Calculated properties

| formula | symmetry | system | theory | remark | result |
|---|---|---|---|---|---|
| monoclinic C₄H₅LiO₂ | C2/c, monoclinic | (201̄) surface, outermost layer H (out of H₃CO), subsurface HC, H, C, H₂CO (out of H₃CO) and LiC | r²SCAN+rVV10 | - | direction-averaged surface stress (tensile positive) 0.0 N/m |
| monoclinic ZnGaInO₄ | P2/m, monoclinic | N_{O}-Al_{Zn}, ordered arrangement of the alloy atoms | DFT-r2SCAN | Al_Zn–N_O(+5) has rearranged away from the named sites; Al_Zn–N_O(+5) may not be converged; the host may rearrange around Al_Zn–N_O(+5) | metastable transition level (5+/4+) above Ev 0.05 eV |